crystal & space group & system & method & result & experiment \\
\hline
GaGeTe(0001) slab & R-3m & - & r2SCAN+D4 & γ$_{surf}$ 0.11 J/m² & - \\
L21 AlVNi$_{2}$(331) slab & - & no spin & r2SCAN & γ$_{surf}$ 2.27 J/m² & - \\
Sn$_{3}$Ti$_{2}$(111) slab & Cmce & - & RPBE & E$_{ads}$(H) from RPBE -0.55 eV & - \\
VSc$_{4}$Zn$_{3}$Ag$_{8}$F$_{28}$ & P-1 & - & r2SCAN & crystallographic density D$_{x}$ 4.93 g/cc; energy above the lowest-energy combination of other phases 66 meV/atom; atomization energy per atom 4.36 eV per atom & - \\
Al$_{3}$GaO$_{6}$ & R-3 & Li$_{i}$ center & the study of a defect (r2SCAN, against HSE06's band edges, with one trapped carrier's self-interaction removed) & mid-gap defect formation energy in the most favourable chemical-potential limit 1.60 eV; formation energy of interstitial Li at mid-gap, referenced to elemental Li -0.74 eV & - \\
BeHg$_{3}$S$_{4}$ & I-42m & - & an optimally tuned hybrid (PBE-based) & tuned short-range exact-exchange admixture 24.9 %; ⟨r²⟩ − ⟨r⟩² of the Wannier function used for tuning 2.37 Å² & - \\
V$_{4}$Al$_{2}$O$_{9}$ & C2/c & - & r2SCAN+U & cell volume per atom 9.6 Å³/atom & - \\
BeHgGe2As4 & I-4 & - & HSE06 & calculated direct band gap 0.82 eV; calculated energy gap including spin-orbit interaction 0.68 eV & - \\
Ni$_{4}$HfP$_{2}$ & P4$_{2}$/mnm & - & r2SCAN & ΔE$_{f}$ -0.80 eV per atom & - \\
aeschynite-type Ta$_{2}$CaO$_{6}$ & - & - & TASK & calculated direct–fundamental bandgap difference (TASK) 0.00 eV & - \\
cobaltite (CoAsS) & - & - & r2SCAN & crystallographic density D$_{x}$ 6.41 g/cc; energy above the lowest-energy combination of other phases 6 meV/atom; atomization energy per atom 3.97 eV per atom & density = 6.33 g/cm³ \\
Au4In3Sn2Sb & P3m1 & - & r2SCAN+rVV10 & magnetic moment per atom 0.00 μB per atom & - \\